| Crystal | Space group | System | Method | Remark | Result |
|---|---|---|---|---|---|
| aqueous cleavage of the Si-H bond of SiH(NH2)2-H (a cluster model of hydrogen-rich nitride or polysilazane) by HF | - | 3 further explicit waters, etchant at 1 mol/L, associative path | ωB97M-V/C-PCM//B3LYP-D4 | this method missed its lab check; probably overstates the barrier, as another protonated group would leave first | Gibbs energy barrier at 25 °C (largest rise from the reactants or any minimum reached first) 88.2 kJ/mol; log10 of the Eyring rate per bond in s⁻¹ (25 °C, 1 mol/L of etchant) -2.7 |
| entrance-channel complex of the gas-phase MoF5 + BCl3 → MoClF4 + BCl2F exchange reaction | - | doublet | ωB97X-D3(BJ) | - | B-F distance (bond that the reaction forms) 3.41 Å; B-F Mayer bond order (bond that the reaction forms) 0.00 |
| SiH2I2 on the fully Si–H terminated 4H-SiC(0001) surface | - | coverage 1.02 per nm², intact | RPBE-D3//r2SCAN+rVV10 | not checked against measurements | adsorption energy (negative if bound) -0.36 eV |
| an antiparallel bilayer of CdI2-type ZnCl2 sliding from AbC AcB to AbC BaC stacking | - | sites lettered from the bottom, anions in capitals | LDA | not checked against measurements; the LDA lacks long-range dispersion | interlayer binding energy 6.95 meV/Å² |
| gaseous AlMeEt | - | name: ethyl(methyl)aluminium | G0W0@ωB97X-D3(BJ)//ωB97X-D3(BJ) | not checked against measurements | binding energy of occupied level 13 (counted from the highest, with levels of like energy grouped) 23.8 eV |
| diamond cubic Si | Fd-3m | C on Si's site next to interstitial N, net spin 1 μB at charge 0 and 0 μB at charge -1 | HISS | - | mass-weighted displacement ΔQ between the charge states (0/-1) 1.26 amu^½ Å; largest displacement of an atom between the charge states (0/-1) 0.19 Å |
| gaseous MeOCH2CH2OMe | - | name: 1,2-dimethoxyethane | G0W0@ωB97X-D3(BJ)//ωB97X-D3(BJ) | - | binding energy of occupied level 13 (counted from the highest, with levels of like energy grouped) 17.1 eV |
| Ru1 Ti1 | Pm-3m | fluorine trapped by the ruthenium vacancy, F next to 1 Ru and 4 Ti, including the vacancy's formation, F taken from HF with release of H2, removed Ru referred to the pure element | r2SCAN+rVV10 on rescaled r2SCAN geometries | not checked against measurements | solution energy (without zero-point energy) 2.76 eV; solution energy (with zero-point energy from r2SCAN) 2.70 eV |
| amorphous gallium-zinc oxide (2:1 Ga:Zn) | - | Ga atom (neighbours O at 1.81, 1.83, 1.84 and 1.89 Å; nearest metal Ga at 3.01 Å; 4.98 Å from the defect) at an O vacancy holding one H (charge 0; as H on metal; the missing O was bonded to 2 Ga and 1 Zn; nearest metals Ga at 1.7 Å, Ga at 1.9 Å, Zn at 2.0 Å, Zn at 3.1 Å and Ga at 3.3 Å) | r²SCAN | not checked against measurements; a learned potential made the glass; it may ionize in a larger cell; this method's Ga and In couplings were 30 to 70% too small in two measured radicals; the isotropic part lacks core polarization; this form is never the stable one in HSE06 | isotropic ⁶⁹Ga hyperfine coupling 185 MHz; principal ⁶⁹Ga hyperfine value (smallest in size) 181 MHz; principal ⁶⁹Ga hyperfine value (middle in size) 181 MHz; principal ⁶⁹Ga hyperfine value (largest in size) 193 MHz |
| Mg-doped polar orthorhombic (Pca2_1) ZrO2 with Mg on 3.12% of cation sites, compensating vacancies on 1.56% and uncompensated vacancies on 3.12% of the O sites | - | stress-free, one quasi-random Zr31MgO61 cell | GGA-PBEsol | not checked against measurements | lattice constant a 5.226 Å; lattice constant b 5.048 Å; lattice constant c 5.071 Å |
| hafnium dioxide | Pca2_1 | pair made of a substitutional Mg impurity at the Hf site and a substitutional Si impurity at the Hf site, charge -1, spin 1/2, about C1 symmetry, nucleus: Si with 6 O at 1.75 to 1.89 Å, part of the defect, 1.75 Å from the atom with the most spin | HSE06 | this charge is never the stable one; the electron may be partly the host's own; the isotropic part lacks core polarization | isotropic ²⁹Si hyperfine coupling a 34.5 MHz; axial ²⁹Si hyperfine coupling b (A∥ = a + 2b) -0.82 MHz |
| dissociation of adsorbed CH3CH2CCHCCHCH into adsorbed CH3CHCCHCCHCH and H on the Co/Si-terminated CoSi2(110) surface | - | - | harmonic transition-state theory on rev-vdW-DF2 | this method missed its lab check on barriers | log10 of the forward rate constant in s⁻¹ (200 °C) 8.9; log10 of the forward rate constant in s⁻¹ (300 °C) 9.5; log10 of the forward rate constant in s⁻¹ (400 °C) 10.0; log10 of the backward rate constant in s⁻¹ (300 °C, per site at unit coverages) 9.5 |
| MoF5 + SiH2Cl2 → MoHF4 + SiHCl2F (gas-phase ligand exchange) | - | - | r2SCAN-D4//ωB97X-D3(BJ) (ωB97X-V for some structures) | not checked against measurements | activation enthalpy at 298 K (from separated reactants, doublet path) 27.2 kJ/mol |
| bare Al(111) surface | - | ordered monolayer of the thiol C4H10S (R-SH → RS* + ½ H2, R = butyl), 3.63 molecules per nm², 1 per cell | BEEF-vdW on rev-vdW-DF2 geometries | this kind of calculation missed its lab check; such changes were mostly too negative; a thicker slab binds a little more weakly | change in work function on coating -0.78 eV |
| monoclinic zirconium oxide | - | pair made of a substitutional Sc impurity at the Zr site and a substitutional Ta impurity at the Zr site, charge +1, spin 1/2, about C1 symmetry, nucleus: O with 3 Zr at 2.05 to 2.20 Å, 2.71 Å from the atom with the most spin | r2SCAN on HSE06 geometries | - | quadrupole coupling eQVzz/h of ¹⁷O -1.66 MHz; net spin on the atom (in its Voronoi cell) 0.071 electrons |
| acetylacetone (enol) adsorbed on a free monolayer of MoSe2 | - | coverage 0.66 per nm², intact | r2SCAN+rVV10 | - | deformation energy of the surface 0.00 eV; deformation energy of the adsorbate 0.00 eV; interaction energy of the deformed adsorbate and surface -0.53 eV; nonlocal dispersion term of the adsorption energy -0.37 eV |
| O-deficient site (V_O) with 2 F added, close to the a-La2O3/a-SiO2 interface | - | 0.5 Å into the amorphous La2O3 from interface 1 | r²SCAN | one site in one model; the glass itself may hold the carrier; the same calculation in HSE06 missed its lab check | transition level above valence band of amorphous La2O3 (0/-2) 2.91 eV |
| THF⁺/CoCl2⁻ ion-pair formation from gas-phase CoCl2(thf) by electron impact, e⁻ + CoCl2(thf) → CoCl2⁻ + THF⁺ + e⁻ | - | thf: tetrahydrofuran | ωB97M-V//ωB97X-D3(BJ) | not checked against measurements | thermochemical threshold energy at 0 K 7.70 eV |
| GeSe2 (amorphous) | - | one HF molecule, at one cell's lowest site, centred 2.66 Å from the nearest atom of the undisturbed glass, closest contact H to Se 2.13 Å | r2SCAN+rVV10 | not checked against measurements; a learned potential made the glass | solution energy (from the free gas, negative if bound) -0.45 eV; zero-point correction to the solution energy 0.05 eV |
| CO/θ-CuAl2(101) (Al/Cu-terminated) | - | 1.41 nm² cell | optB88-vdW//rev-vdW-DF2 | not checked against measurements | mean adsorption energy per adsorbate (negative if bound) (0.7 per nm²) -0.67 eV; mean adsorption energy per adsorbate (negative if bound) (4.3 per nm²) -0.88 eV |
| rhombohedral InGaZnO4 (R3m) with Sb substituting for 25% of the Zn (3.1×10²¹ dopants per cm³) | - | crystal with Ga and Zn in separate layers, periodic array of neutral dopants, at the undoped r2SCAN lattice, site symmetry 1 | r²SCAN | not checked against measurements; the host is distorted throughout the cell; another form is close in energy, and other methods may prefer it | mean nearest-neighbor distance of Sb 2.169 Å; shortest nearest-neighbor distance of Sb 2.008 Å; longest nearest-neighbor distance of Sb 2.604 Å; displacement of Sb from the lattice site 0.30 Å; mean nearest-neighbor distance of the replaced atom in the undoped host 1.987 Å; mean linear lattice strain if the cell were freed 1.200 % |
| formation of the neutral aqueous complex [GeCl2(H2O)] from [GeCl(H2O)2]⁺ and Cl⁻ with release of H2O | - | - | ωB97M-V/SMD//B3LYP-D4 with 12 explicit outer waters | this method missed its lab check; the method's mean absolute error on like measurements is 2.5 log units | log10 of the binding constant at 25 °C -1.4; standard Gibbs energy of reaction at 25 °C 8.1 kJ/mol |
| interstitial H in a stack of monoclinic HfO2(010) between TiN(001) electrodes with 7.5 more O per nm² | - | 3.9 Å inside the electrode from interface 2, 9.4×10¹³ per cm² | LAK | one site in one model; only metastable here | Bader charge of the H atom 0.21 e |
| NH2/NH-terminated β-Si3N4(0001) (6.0 NH2 nm⁻², 6.0 NH nm⁻²) | - | band of the wag of CH2 bonded to C and Si (mixed with the bend of NH bonded to two Si; one mode per cell) at the reacting site after the step N-H* + Si(nPr)(OMe)3 → N-Si(nPr)(OMe)2* + MeOH, 1.5 nm² cell | GGA-PBEsol | not checked against measurements; the product may have lower forms | infrared intensity (per cell, field normal to the surface) 5.7 km/mol |